First-principles data

[HSE06] β-N4Si3 (P63/m), Hg dopant on a Si site (Hg_Si), charge -1, spin 1/2, about Cs symmetry, nucleus: Si with 4 N at 1.66 to 1.75 Å, 4.17 Å from the atom with the most spin, mean of 2 alike (remark: the isotropic part lacks core polarization): ²⁹Si isotropic hyperfine coupling constant = 2.81 MHz, anisotropic HF interaction constant b for ²⁹Si (defined by A∥ = a + 2b) = -0.61 MHz
[HSE06] 3C-CSi (F-43m), P–vacancy defect pair (P_Si–v_Si), 3C polytype, charge -1, spin 1, about Cs symmetry, nucleus: Si with 4 C at 1.83 to 1.91 Å, 3.66 Å from the atom with the most spin, mean of 2 alike (remark: the isotropic part lacks core polarization): ²⁹Si isotropic hyperfine coupling constant = 10.9 MHz, anisotropic HF interaction constant b for ²⁹Si (defined by A∥ = a + 2b) = -0.44 MHz
[HSE06] sinoite (N2OSi2), B–N defect pair (B_Si–N_O), charge +1, spin 1/2, about C1 symmetry, nucleus: Si with 1 O at 1.60 Å and 3 N at 1.70 to 1.81 Å, 2.68 Å from the atom with the most spin (remark: the isotropic part lacks core polarization): ²⁹Si isotropic hyperfine coupling constant = -47.0 MHz, anisotropic HF interaction constant b for ²⁹Si (defined by A∥ = a + 2b) = -4.46 MHz
[r2SCAN on HSE06 geometries] diamond cubic Si (Fd-3m), Ag–H defect pair (Ag_Si–H_i), charge 0, spin 1, about C3v symmetry, nucleus: Si with 3 Si at 2.32 to 2.33 Å and 1 Ag at 2.44 Å, with the most spin, mean of 3 alike (remark: not fully relaxed; the isotropic part lacks core polarization): ²⁹Si isotropic hyperfine coupling constant = -45.9 MHz, anisotropic HF interaction constant b for ²⁹Si (defined by A∥ = a + 2b) = -17.8 MHz
[PBEsol on HSE06 geometries] monoclinic O2Zr (P21/c), Si–O defect pair (Si_Zr–O_i), charge +1, spin 1/2, about C1 symmetry, nucleus: Si with 6 O at 1.73 to 1.87 Å, part of the defect, 1.85 Å from the atom with the most spin (remark: the isotropic part lacks core polarization): ²⁹Si isotropic hyperfine coupling constant = 16.1 MHz, anisotropic HF interaction constant b for ²⁹Si (defined by A∥ = a + 2b) = -0.41 MHz
[HSE06] hafnon (HfO4Si), Si–Y defect pair (Si_Hf–Y_Hf), charge -2, spin 1/2, about C1 symmetry, nucleus: Si with 3 O at 1.70 to 1.75 Å, part of the defect and with the most spin (remark: the isotropic part lacks core polarization): ²⁹Si isotropic hyperfine coupling constant = -2459 MHz, anisotropic HF interaction constant b for ²⁹Si (defined by A∥ = a + 2b) = -53.2 MHz
[HSE06] theta-Al2O3, Si–Si defect pair (Si_Al–Si_Al), charge -1, spin 1/2, on the Al site with 4 O at a mean 1.77 Å and the Al site with 6 O at a mean 1.93 Å, about Cs symmetry, nucleus: Si with 3 O at 1.62 to 1.66 Å and 1 Si at 2.23 Å, part of the defect, 2.23 Å from the atom with the most spin (remark: this charge is never the stable one; the isotropic part lacks core polarization): ²⁹Si isotropic hyperfine coupling constant = -185 MHz, anisotropic HF interaction constant b for ²⁹Si (defined by A∥ = a + 2b) = -8.16 MHz
[HSE06] alpha-quartz SiO2 (P3221), Mg on Si's site next to interstitial Li, charge +1, spin 1, about C2 symmetry, nucleus: Si with 4 O at 1.59 to 1.68 Å, 1.68 Å from the atom with the most spin, mean of 2 alike (remark: the ground state is unsure; the isotropic part lacks core polarization): ²⁹Si isotropic hyperfine coupling constant = 16.7 MHz, anisotropic HF interaction constant b for ²⁹Si (defined by A∥ = a + 2b) = -0.46 MHz
[r2SCAN on HSE06 geometries] beta-Ga2O3 (C2/m), C on O's site next to Si on Ga's site, charge 0, spin 1/2, on the Ga site with 4 O at a mean 1.84 Å and the O site with 3 Ga at a mean 1.87 Å, about C1 symmetry, nucleus: Si with 3 O at 1.67 to 1.68 Å and 1 C at 1.77 Å, part of the defect, 1.77 Å from the atom with the most spin (remark: the isotropic part lacks core polarization): ²⁹Si isotropic hyperfine coupling constant = 48.5 MHz, anisotropic HF interaction constant b for ²⁹Si (defined by A∥ = a + 2b) = -2.39 MHz